compound  system  functional  remark  E − E<sub>polar</sub> [meV per 5-atom cell]
an α-In2Se3-type monolayer of Ga2SeTe2 (Te-Ga-Se-Ga-Te from the bottom)  in a form with sixfold metals and the middle anion centred (AbCaB), on its own relaxed lattice  r2SCAN+rVV10  not checked against measurements; the gap closes away from the polar form, so it's sensitive to the k-mesh; the polar form has no barrier to reversal  593.56